When LaPtNiAl (R3m) is calculated with vdW-DF-cx, the ΔE_f is -0.8 eV atom⁻¹. When AgFe2IO6 (R3) is calculated with r2SCAN+rVV10, the ΔE_f is -1.0 eV atom⁻¹. When TiNiCu (I4mm) is calculated with MACE-MPA-0 (machine-learned potential), the ΔE_f is -0.3 eV atom⁻¹. When TiIrHgAl (F-43m) is calculated with rev-vdW-DF2 (remark: doubtful: it includes the strain energy of another functional's geometry), the ΔE_f is -0.3 eV atom⁻¹. When SnIn4Se7 (P-3m1) is calculated with r2SCAN (remark: doubtful: it includes the strain energy of another functional's geometry), the ΔE_f is -0.6 eV atom⁻¹. We ran SevenNet-0 (machine-learned potential) on KLi2SbS4 (I-42m) and found that its ΔE_f is -0.9 eV atom⁻¹. We ran TM on Cs2HfCl4Br2 (I4/mmm) and found that its ΔE_f is -2.1 eV atom⁻¹. When La6CuAuGa4 (I4/mmm) is calculated with rVV10 (remark: doubtful: it includes the strain energy of another functional's geometry), the ΔE_f is -0.5 eV atom⁻¹. When MgB2C2 (Pnnm) is calculated with PBEsol, the ΔE_f is -0.1 eV atom⁻¹. When InSiS3 (P-31m) is calculated with HSE06+D3(BJ), the ΔE_f is -0.8 eV atom⁻¹. When Sn4SeTe3 (Pmmm) is calculated with r2SCAN+SOC (remark: doubtful: it includes the strain energy of another functional's geometry), the ΔE_f is -0.3 eV atom⁻¹. We ran PET-OMAD-S (machine-learned potential) on Na3AgBr3I (Pm-3m) and found that its ΔE_f is -1.2 eV atom⁻¹. When Ca2SbBr (R-3m) is calculated with mBEEF, the ΔE_f is -1.5 eV atom⁻¹. We ran PBEsol on BaAg2SeTe (P3m1) and found that its ΔE_f is -0.8 eV atom⁻¹. When Ta2WMoN4 (P3m1) is calculated with LDA (remark: doubtful: it includes the strain energy of another functional's geometry), the ΔE_f is -1.1 eV atom⁻¹. When ZrNb2C (Cmmm) is calculated with r2SCAN+SOC, the ΔE_f is -0.5 eV atom⁻¹. When Ga2B4As3Sb3 (P3m1) is calculated with HSE06, the ΔE_f is 0.1 eV atom⁻¹. When TaRuCu4 (F-43m) is calculated with PBEsol, the ΔE_f is 0.0 eV atom⁻¹. We ran LDA on IrCo2Si3 (P4/mmm) and found that its ΔE_f is -0.5 eV atom⁻¹. When Au3In (P4/mmm) is calculated with HSE06, the ΔE_f is -0.1 eV atom⁻¹. When CsKAuSb (Ama2) is calculated with r2SCAN-L (remark: doubtful: it includes the strain energy of another functional's geometry), the ΔE_f is -0.6 eV atom⁻¹. When Sr2AgAl (P4/mmm) is calculated with SG4, the ΔE_f is -0.1 eV atom⁻¹. When KNbS2 (P63/mmc) is calculated with PBEsol, the ΔE_f is -1.3 eV atom⁻¹. We ran PBEsol on Ba4SrTe5 (I4/mmm) and found that its ΔE_f is -1.8 eV atom⁻¹. When La2AsSe (P4/mmm) is calculated with r2SCAN+D3(BJ), the ΔE_f is -2.1 eV atom⁻¹. When LaS2 (C2/m) is calculated with LDA, the ΔE_f is -2.0 eV atom⁻¹. In experiments on LaS2 (phase not stated), the formation enthalpy is -156.7 kcal/mol (298 K). We ran PBEsol on Ni2CuAl5 (Pm) and found that its ΔE_f is -0.3 eV atom⁻¹. We ran HSE06 on ZrRhPdAu (Pmmm) and found that its ΔE_f is -0.9 eV atom⁻¹. We ran LDA on ZnSb2 (Pna21) and found that its ΔE_f is 0.0 eV atom⁻¹. When La2AlSi2 (Immm) is calculated with OFR2, the ΔE_f is -0.7 eV atom⁻¹. We ran MACE-MPA-0 (machine-learned potential) on CoAu3 (P4/mmm) (remark: not the ground state) and found that its ΔE_f is 0.1 eV atom⁻¹. We ran HSE06 on OsPdBi (F-43m) and found that its ΔE_f is 0.7 eV atom⁻¹.